Task: estimate the r²SCAN result for Mg15Hf16WN32 (Pmm2, #25).
Answer: D_calc 9.02 g/cc, energy above the lowest-energy combination of other phases 23 meV per atom and cohesive energy of the solid 6.15 eV per atom

Q: What does r2SCAN with spin-orbit coupling, ΔSCF give for KScO2 (R-3m, #166) (ion: Bi3+)?
A: The Bi³⁺ Stokes shift is 0.27 eV.

Task: estimate the DD-r2SCANH with spin-orbit coupling result for ZnSiN2 (P41212, #92).
Answer: theoretical energy band gap 5.02 eV

Q: What does r²SCAN give for Ti2Re (I4/mmm)?
A: The maximum magnetic moment on an individual atom is 0.49 μ_B, the volume magnetization μ_0M is 0.31 T, the magnitude of the spin polarisation of the Fermi-level density of states is 30 % and the energy of the lowest non-ferromagnetic order relative to the ferromagnetic state is 6 meV per magnetic atom.

Task: estimate the HSE06 result for InAlAs2 (R3m, #160).
Answer: theoretical energy band gap 1.33 eV

Q: What does r²SCAN give for Sc7Hf12TiMo4N24 (P1, #1)?
A: The D_calc is 10.00 g/cc, the energy above the lowest-energy combination of other phases is 17 meV per atom, the cohesive energy of the solid is 6.95 eV per atom and the Fermi-level density of states is 0.11 per eV per atom.

Task: estimate the r2SCAN+rVV10 result for Na3Ba2AgTe4 (P-3m1, #164).
Answer: D_calc 4.62 g/cc, energy above the lowest-energy combination of other phases 34 meV per atom and cohesive energy of the solid 3.44 eV per atom

Q: What does r²SCAN give for the (001) surface of CsBaCaH3S (P4/nmm)?
A: The ionization potential is 3.41 eV.

Q: What does r2SCAN+rVV10, without spin-orbit coupling, over all directions give for Dy3CdO2(BH4)2Br4F (Pm)?
A: The electron effective mass m* is 0.66 m0.

Task: estimate the r2SCAN+rVV10 result for MgIrAl2 (P4/mmm).
Answer: net spin moment 0.00 Bohr magnetons per atom

Q: What does an optimally tuned hybrid (PBE-based, with a spin-orbit correction) give for BaCaTe2 (R-3m, #166)?
A: The theoretical smallest vertical gap minus fundamental gap at the optimally tuned hybrid level is 0.90 eV.

Task: estimate the r²SCAN result for Sc5CoGa2 (Pbam, #55).
Answer: bulk modulus B 78 GPa

Task: estimate the an optimally tuned hybrid with spin-orbit coupling result for TlAsO3 (R-3).
Answer: theoretical energy band gap 4.29 eV

Task: estimate the r2SCAN+rVV10 result for SnCl4·3H2O (P21/c, #14).
Answer: bulk modulus B 14 GPa

Task: estimate the r²SCAN result for B2 MnNi (Pm-3m, #221).
Answer: formation energy from the elements -0.29 eV per atom

Task: estimate the r²SCAN result for NbZnAl2 (I4/mmm, #139).
Answer: D_calc 5.58 g/cc, cohesive energy of the solid 4.07 eV per atom and Fermi-level density of states 0.426 per eV per atom